Calculated properties

With PBEsol on HSE06 geometries, we obtain for substitutional Ti (TiSi) in c-elemental silicon (charge -1, spin 1/2, about D2d symmetry, nucleus: Si with 3 Si at 2.33 to 2.34 Å and 1 Ti at 2.50 Å, 2.5 Å from the atom with the most spin, mean of 4 alike) (remark: sensitive to the k-mesh; the isotropic part lacks core polarization) an isotropic hyperfine interaction with the ²⁹Si nucleus of 17.1 MHz and an anisotropic ²⁹Si hyperfine constant b (A∥ = a + 2b) of 0.87 MHz.
With HSE, we obtain for Ga on Al's site in alpha-Al2O3 (R-3c) (net spin 1 μB at charge +1 and 0 μB at charge 0) an E(0/+1) - E_VBM of 0.18 eV and a donor ionization energy (0/+1) of 7.94 eV.
With harmonic transition-state theory on rev-vdW-DF2, we obtain for the reaction CH2CH(C)O* + O* → CHCH(C)O* + OH* on Rh(211) (remark: this method missed its lab check on barriers) a log10 of the forward rate constant in s⁻¹ at 200 °C, per site at unit coverages of -1.5, a log10 of the forward rate constant in s⁻¹ at 300 °C, per site at unit coverages of 1.0, a log10 of the forward rate constant in s⁻¹ at 400 °C, per site at unit coverages of 2.9 and a common logarithm of the rate constant of the back reaction in s⁻¹ per site, at 300 °C and unit coverages of 1.5.
Calculations on vacant O site in amorphous In–Ga–Zn oxide (In:Ga:Zn = 2:1:3) (162-atom supercell, sample 5) with DD-PBE0 + transition-state theory with r2SCAN prefactors (remark: a learned potential made the glass; not checked against measurements) yield a log10(D [cm²/s]) (q = +2, T = 100 °C) of -20.9, a log10(D [cm²/s]) (q = +2, T = 200 °C) of -17.0, a log10(D [cm²/s]) (q = +2, T = 300 °C) of -14.5 and a log10(D [cm²/s]) (q = +2, T = 400 °C) of -12.6.
Calculations on an O atom (bonded to 2 In, 1 Ga and 1 Zn; 2.53 Å from the defect) at an O vacancy holding one H (charge +1; as H on metal; the missing O was bonded to 2 In, 1 Ga and 1 Zn; nearest metals In at 2.0 Å, In at 2.2 Å, Ga at 2.3 Å, Zn at 2.9 Å and Ga at 3.3 Å) in amorphous mixed oxide of indium, gallium and zinc in the atomic proportions 3:1:2 with HSE06 on r2SCAN geometries (remark: such values missed their lab check; a learned potential made the glass) yield a ¹⁷O QCC (C_Q) of -2.20 MHz.
With LAK on r2SCAN geometries, we obtain for an O atom (bonded to 1 Ga and 3 Zn; 3.21 Å from the defect) at interstitial H (charge -1; as a hydroxyl; nearest metals Ga at 2.3 Å, Zn at 2.4 Å, Ga at 2.7 Å, Ga at 2.8 Å and Zn at 2.9 Å) in amorphous GaZnO_x (Ga/Zn = 1/2) (remark: such values missed their lab check; a learned potential made the glass; metals trap two of the electrons, and in HSE06 such forms are almost never as stable as charge +1) a ¹⁷O QCC (C_Q) of 2.76 MHz.
Calculations on Mn (single atom) / free-standing pristine 1L InSe with rev-vdW-DF2 on r2SCAN+rVV10 geometries (remark: not checked against measurements; the top is a crossing of two electronic states; may not be converged; a trap on the path costs more to leave; this method shows no barrier at that structure) yield a cross-layer diffusion barrier starting at the landing site of -0.03 eV.
With r²SCAN, we obtain for an O atom (bonded to 1 In and 2 Ga; 1.79 Å from the defect) at interstitial H (charge +1; as a hydroxyl; nearest metals In at 2.4 Å, Zn at 2.5 Å, Zn at 2.6 Å, In at 2.6 Å and Ga at 2.7 Å) in InGaZnO4 (amorphous) (remark: such values missed their lab check; a learned potential made the glass) a ¹⁷O QCC (C_Q) of 5.56 MHz and a quadrupole asymmetry parameter η of 0.22.
With ωB97M-V//ωB97X-D3(BJ), we obtain for the gas-phase ion-pair formation e⁻ + TeMe(vinyl) → Te(vinyl)⁻ + CH3⁺ + e⁻ (remark: not checked against measurements) a thermochemical threshold at 0 K of 10.04 eV.
With ωB97M-V//PBE0-D3(BJ), we obtain for the gas-phase reaction SbCl3(py) → SbCl3 + pyridine (py: pyridine) (remark: not checked against measurements) a bond dissociation enthalpy at 298 K of 47.8 kJ/mol, a Gibbs free energy change of the reaction at 298 K and 1 bar of 3 kJ/mol, a Gibbs free energy change of the reaction at 500 K and 1 bar of -31 kJ/mol and a Gibbs free energy change of the reaction at 700 K and 1 bar of -65 kJ/mol.
With r2SCAN-D4//ωB97X-D3(BJ), we obtain for the reaction WHCl4(g) + e⁻ → WHCl3⁺(g) + Cl(g) + 2e⁻ (remark: not checked against measurements) a thermochemical threshold at 0 K of 11.17 eV.
With CCSD(T)//ωB97X-D3(BJ), we obtain for MoF5⁻ formation by electron attachment to gas-phase MoF6 with loss of a neutral fluorine atom (remark: not checked against measurements; a large triples correction) a thermochemical threshold at 0 K of 0.34 eV.
Calculations on the gas-phase reaction ZnCl(OEt) → Zn(OEt) + Cl with a collision-limit estimate on ωB97M(2)//PBE0-D3(BJ) (remark: not checked against measurements) yield an upper bound on log10(k∞/s⁻¹) at 200 °C of -31.4, an upper bound on log10(k∞/s⁻¹) at 300 °C of -23.0 and an upper bound on log10(k∞/s⁻¹) at 400 °C of -17.1.
Calculations on B on Si's site next to a vacancy of O in α-quartz SiO2 (P3221) (net spin 0 μB at charge +1 and 1 μB at charge 0, in a metastable form at charge 0) with HISS + one-dimensional multiphonon theory with HSE06 coupling (remark: one vibration describes it poorly; from an extrapolated curve; near or past the s-wave limit, so it only shows fast capture; such values missed their lab check badly, and real capture can be far faster) yield a direct multiphonon electron capture cross-section at room temperature, charge state +1 of 1.3e-14 cm².
Calculations on Si–F bond cleavage in SiH3-F via acid hydrolysis with H3O⁺ in water (associative pathway, 3 additional explicit waters, etchant concentration 1 mol/L) with LC-ωPBE-D3(BJ)/SMD//B3LYP-D4 (remark: this method missed its lab check; the change with temperature is unreliable; probably too high, as the hydronium must stay beside the bond) yield a log10 of the Eyring rate constant per bond (s⁻¹) at 80 °C and 1 M etchant of 1.3 and a log10 of the Eyring rate constant per bond (s⁻¹) at 160 °C and 1 M etchant of 2.1.
Calculations on a Si vacancy near the interface of SiO2 on Si(110) (6.7 Å into the Si from interface 1, at a site bonded to 4 Si) with HSE (remark: one site in one model; a nearby site is lower; a lower state of another sort isn't counted; this method missed its lab check) yield an effective correlation energy U_eff at charge state +1 of 0.44 eV and an effective correlation energy U_eff at charge state -1 of 0.25 eV.
Calculations on F at the Cu/TiN coincidence phase boundary with (111) planes facing each other and N-terminated TiN (0.66 nm² of interface per solute atom, surface cell ratio 4:3, relative rotation 30°, residual TiN strain -2.4% / -2.4%) with RPBE (remark: the same calculation in r2SCAN missed its lab check; an idealized interface, with no sites tried inside the TiN) yield a change in ideal work of separation per segregant atom, Rice-Wang thermodynamic model, segregant on the TiN fracture surface (negative if embrittling) of -2.53 eV.
With B2GP-PLYP-D3(BJ)//ωB97X-D3(BJ), we obtain for gaseous TaO2H (name: hydridodioxotantalum) (remark: not checked against measurements; spin-contaminated) an IP_vert of 10.94 eV.
Calculations on HfCl4 adsorbate on a bare diamond(100) slab, symmetric (2×1) dimer reconstruction (molecularly adsorbed at 0.99 per nm²) with RPA@PBEsol//r2SCAN+rVV10 (remark: not checked against measurements) yield an adsorption energy E_ads (negative = exothermic) of -1.28 eV.
Calculations on cubic Laves phase HfW2 (after r2SCAN structural relaxation) with r2SCAN+SOC + Boltzmann transport with a constant mean free path (remark: the same calculation in r2SCAN missed its lab check; the mean Hall coefficient's sign depends on the scattering that is assumed) yield an ordinary low-field Hall coefficient RH at 295 K (negative for electrons) of -1.57 ×10⁻¹⁰ m³/C.
Calculations on single Fe atom on a freestanding h-BN monolayer with a tetravacancy made by removing one nitrogen atom and its three nearest neighbours with HSE06+rVV10 on r2SCAN+rVV10 geometries (remark: the same calculation in r2SCAN+rVV10 missed its lab check) yield an adsorption energy at the most stable site, relative to the isolated atom (positive = bound) of 7.27 eV, a relative energy of the permeation transition state (reference: isolated atom) of -7.21 eV, a lowest-energy-site energy with respect to an adatom on the pristine monolayer of -7.28 eV and an ETS for penetration vs. adatom on the pristine sheet of -7.22 eV.
With DFT-LDA, we obtain for AlN in the flat-layer P6_3/mmc-type hexagonal structure (planarity imposed), 16.7% of cation sites occupied by La (in-plane lattice fixed to that of wurtzite (0001) at +3% biaxial strain, one Al40La8N48 special quasirandom structure) (remark: not checked against measurements) a unit-cell edge length a of 3.321 Å and a cell parameter c of 4.659 Å.
With BEEF-vdW on rescaled rev-vdW-DF2 geometries, we obtain for a single iodine atom substituted into the platinum lattice 4.6 Å beneath the (111) face (remark: the same calculation in rev-vdW-DF2 missed its lab check on pure metals) a reaction energy for substituting I for Pt, consuming HI(g) and yielding ½ H2(g) and Pt(s) of 2.03 eV.
With r²SCAN, we obtain for an In atom (with a share of the trapped electrons; neighbours O at 2.14, 2.15, 2.17, 2.18 and 2.27 Å; nearest metal In at 3.12 Å; 2.39 Å from the defect) at an O vacancy (charge 0; the missing O was bonded to 3 In; nearest metals In at 1.9 Å, In at 2.4 Å, In at 3.1 Å, In at 3.7 Å and In at 3.8 Å) in amorphous In2O3 (remark: such values missed their lab check, which had only other elements; a learned potential made the glass; the structure isn't a minimum in HSE06; it may ionize in a larger cell; includes a lasting rearrangement of the glass) a ¹¹⁵In NQCC (C_Q) of 180 MHz and a quadrupole asymmetry parameter η of 0.84.